{"formula": "SnK2O3", "sg": "Pnma, orthorhombic", "xc": "HSE06", "calculated band gap [eV]": 3.99}
{"formula": "Pt3SmGe", "sg": "P4mm, tetragonal", "case": "(001) slab", "xc": "r2SCAN", "surface energy [J/m2]": 1.21}
{"formula": "Sn3In2Mg3As8", "sg": "P-42m, tetragonal", "case": "Ge dopant on an In site (Ge_In)", "xc": "a hydrogen-like model (on r2SCAN+rVV10's band mass)", "remark": "a hydrogen-like estimate", "Ge's donor level below the conduction-band bottom [eV]": 0.01, "defect's deepest level, from the nearer band edge [eV]": 0.01}
{"formula": "SnGa5TlTa22C16", "sg": "P3m1, trigonal", "xc": "r2SCAN", "remark": "with most of the surface rearranged", "flatness of the equilibrium shape": 1.9, "share of the equilibrium shape on its main form of face [%]": 51, "mean surface energy of the equilibrium shape [J/m²]": 1.58, "formation energy of a 5 nm particle [eV per atom]": -0.403, "sphericity of the equilibrium shape": 0.79}
{"formula": "PdZn17HgTe18", "sg": "Pmn2_1, orthorhombic", "case": "(100) slab", "xc": "r2SCAN", "surface energy [J/m2]": 0.28}
{"formula": "Nb18O19", "sg": "P4/mmm, tetragonal", "xc": "r2SCANh", "volume [Å³/atom]": 12.2}
{"formula": "Si4B4O7N4H2", "sg": "P-1, triclinic", "xc": "r2SCAN", "net magnetic moment [μB/atom]": 0.00}
{"formula": "LiCo3Al4", "sg": "Im-3m", "xc": "r2SCAN", "shear modulus [GPa]": 88, "Young's modulus [GPa]": 220}
{"formula": "stannite HgCu2SiTe4", "sg": "I-42m, tetragonal", "xc": "PBEsol", "bulk modulus [GPa]": 57}
{"formula": "Mo2U2C3", "sg": "C2/m, monoclinic", "xc": "r2SCAN", "calculated band gap [eV]": 0.00}
{"formula": "Ni7PdSi8", "sg": "P-1", "xc": "r2SCAN", "formation energy [eV/atom]": -0.46}
{"formula": "Cs2C14Te3", "sg": "P-1, triclinic", "xc": "r2SCAN+rVV10", "density [g/cm³]": 3.58, "energy above competing phases [meV/atom]": 42, "cohesive energy [eV/atom]": 6.36, "states at Fermi level [per eV per atom]": 0.06}
{"formula": "GeSi", "sg": "P-3m1", "xc": "r2SCAN", "static permittivity that screens a point charge": 13.4}
{"formula": "Cd10GdNaO8S4", "sg": "P1, triclinic", "xc": "r2SCAN", "shear modulus [GPa]": 11, "Young's modulus [GPa]": 31}
{"formula": "Ga2PdEr", "sg": "Cmcm, orthorhombic", "case": "(112) slab", "xc": "r2SCAN", "work function [eV]": 4.06}
{"formula": "AgAc2LiO4", "sg": "P2_1, monoclinic", "xc": "r2SCAN", "net magnetic moment [μB/atom]": 0.00}
{"formula": "BiSbTeS2", "sg": "Pnma, orthorhombic", "xc": "HSE06", "calculated band gap [eV]": 1.39}
{"formula": "Zr3N2Cl2", "sg": "P63/mmc", "xc": "r2SCAN", "density [g/cm³]": 5.17, "energy above competing phases [meV/atom]": 64, "cohesive energy [eV/atom]": 6.07, "states at Fermi level [per eV per atom]": 0.18}
{"formula": "CsIn2GaTh3Te3", "sg": "Cm", "xc": "r2SCAN+rVV10", "volume [Å³/atom]": 35.5}
{"formula": "Ba16HgHf3O24", "sg": "P-1", "xc": "r2SCAN0", "calculated band gap [eV]": 2.58}
{"formula": "Cd3ZnTe4", "sg": "Pmn21", "case": "(210) surface", "xc": "r2SCAN+rVV10", "ionization energy [eV]": 5.50}
{"formula": "Mn3Ge", "sg": "P42/n", "case": "(100) surface, slab: large", "xc": "r2SCAN", "adsorption energy of C by r2SCAN [eV]": 2.11, "adsorption energy of O by r2SCAN [eV]": -1.48, "adsorption energy of C less that of O by r2SCAN [eV]": 3.59}
{"formula": "Zr3Ge2AsSeS2", "sg": "Pmmn", "xc": "r2SCAN", "calculated band gap [eV]": 0.00}
{"formula": "rock-salt NiO", "xc": "r2SCAN", "bulk modulus [GPa]": 218, "measured": "bulk modulus 195 GPa (bunsenite, periclase group, adiabatic, from compression data, Birch-Murnaghan fit)"}